beryllium-doped InSb (F-43m) with a dopant concentration of 9.0×10²⁰ atoms/cm³ (6.25% of the indium replaced), non-SOC calculation, ordered array of charge-neutral dopants, undoped r2SCAN+rVV10 cell parameters by HSE06 on r2SCAN geometries (remark: not checked against measurements) → distance of EF below the VB edge 0.307 eV, Fermi level position below the conduction band minimum 0.648 eV
bulk BP (F-43m) in which Mg substitutes for 3.12% of the B (N_Mg = 1.3×10²¹ cm⁻³), neutral dopants in a periodic supercell, undoped r2SCAN lattice parameters, without SOC by TASK on r2SCAN geometries (remark: not checked against measurements) → Fermi energy measured down from the top of the valence band in the dopant-free host with as many holes and a uniform neutralizing background 0.404 eV
antimony-doped CdTe (F-43m) with a dopant concentration of 4.5×10²⁰ atoms/cm³ (3.12% of the tellurium replaced), non-SOC calculation, ordered array of charge-neutral dopants, undoped r2SCAN+rVV10 cell parameters by TASK on r2SCAN geometries (remark: not checked against measurements) → Fermi level depth below the valence band maximum (undoped host, rigid-band approximation, same hole concentration) 0.127 eV, rigid-band density of states at the Fermi level of the undoped host at the same hole concentration 5.4e+21 per eV per cm³
lithium-doped CdTe (F-43m) with a dopant concentration of 9.0×10²⁰ atoms/cm³ (6.25% of the cadmium replaced), non-SOC calculation, ordered array of charge-neutral dopants, undoped r2SCAN+rVV10 cell parameters by DFT (r2SCAN) (remark: not checked against measurements) → Fermi energy measured down from the top of the valence band in the dopant-free host with as many holes and a uniform neutralizing background 0.196 eV
carbon-doped GaP (F-43m) with a dopant concentration of 7.7×10²⁰ atoms/cm³ (3.12% of the phosphorus replaced), neutral dopants in a periodic supercell, undoped r2SCAN lattice parameters, without SOC by TASK on r2SCAN geometries (remark: not checked against measurements) → Fermi level depth below the valence band maximum (undoped host, rigid-band approximation, same hole concentration) 0.229 eV, rigid-band density of states at the Fermi level of the undoped host at the same hole concentration 5.2e+21 per eV per cm³
vanadium-doped SiGe (F-43m) with a dopant concentration of 3.7×10²⁰ atoms/cm³ (1.56% of the germanium replaced), atomically ordered alloy, neutral dopants on a regular lattice, r2SCAN cell of the dopant-free crystal, SOC off by TASK on r2SCAN geometries (remark: not checked against measurements) → Fermi energy measured down from the top of the valence band in the dopant-free host with as many holes and a uniform neutralizing background 0.213 eV
bulk AlP (F-43m) in which C substitutes for 6.25% of the P (N_C = 1.5×10²¹ cm⁻³), neutral dopants in a periodic supercell, undoped r2SCAN lattice parameters, without SOC by DFT (r2SCAN) (remark: not checked against measurements) → distance of EF below the VB edge 0.195 eV, Fermi level position below the conduction band minimum 2.104 eV
SiGe (F-43m) with Mg on 3.12% of the Si sites (7.3×10²⁰ cm⁻³), ordered alloy, periodic array of neutral dopants, at the undoped r2SCAN lattice, no spin-orbit coupling by DFT (r2SCAN) (remark: not checked against measurements) → Fermi level depth below the valence band maximum (undoped host, rigid-band approximation, same hole concentration) 0.451 eV, rigid-band density of states at the Fermi level of the undoped host at the same hole concentration 5.5e+21 per eV per cm³
AlSb (F-43m) with Mg on 1.56% of the Al sites (2.7×10²⁰ cm⁻³), periodic array of neutral dopants, at the undoped r2SCAN+rVV10 lattice, no spin-orbit coupling by DFT (r2SCAN) (remark: not checked against measurements) → Fermi level depth below the valence band maximum (undoped host, rigid-band approximation, same hole concentration) 0.110 eV, rigid-band density of states at the Fermi level of the undoped host at the same hole concentration 3.7e+21 per eV per cm³
cubic BN (F-43m) containing 5.3×10²¹ cm⁻³ substitutional Be on B sites (6.25% site fraction), neutral dopants in a periodic supercell, undoped r2SCAN lattice parameters, without SOC by HSE06 on r2SCAN geometries (remark: not checked against measurements) → Fermi level depth below the valence band maximum (undoped host, rigid-band approximation, same hole concentration) 0.521 eV, rigid-band density of states at the Fermi level of the undoped host at the same hole concentration 1.6e+22 per eV per cm³
AlSb (F-43m) with Mg on 3.12% of the Al sites (5.4×10²⁰ cm⁻³), periodic array of neutral dopants, at the undoped r2SCAN+rVV10 lattice, no spin-orbit coupling by DFT (r2SCAN) (remark: not checked against measurements) → Fermi level depth below the valence band maximum (undoped host, rigid-band approximation, same hole concentration) 0.174 eV, rigid-band density of states at the Fermi level of the undoped host at the same hole concentration 4.7e+21 per eV per cm³
bulk BAs (F-43m) in which Mg substitutes for 3.12% of the B (N_Mg = 1.1×10²¹ cm⁻³), neutral dopants in a periodic supercell, undoped r2SCAN lattice parameters, without SOC by DFT (r2SCAN) (remark: not checked against measurements) → Fermi energy measured down from the top of the valence band in the dopant-free host with as many holes and a uniform neutralizing background 0.390 eV
manganese-doped GaAs (F-43m) with a dopant concentration of 6.9×10²⁰ atoms/cm³ (3.12% of the gallium replaced), periodic dopant array, charge state q = 0, cell fixed to the undoped r2SCAN lattice, local symmetry -43m, no SOC by LAK on r2SCAN geometries (remark: not checked against measurements) → Fermi level depth below the valence band maximum (undoped host, rigid-band approximation, same hole concentration) 0.222 eV, rigid-band density of states at the Fermi level of the undoped host at the same hole concentration 4.9e+21 per eV per cm³
ZnTe (F-43m) with Cu on 6.25% of the Zn sites (1.1×10²¹ cm⁻³), periodic array of neutral dopants, at the undoped r2SCAN+rVV10 lattice, no spin-orbit coupling by LAK on r2SCAN geometries (remark: not checked against measurements) → Fermi energy measured down from the top of the valence band in the dopant-free host with as many holes and a uniform neutralizing background 0.251 eV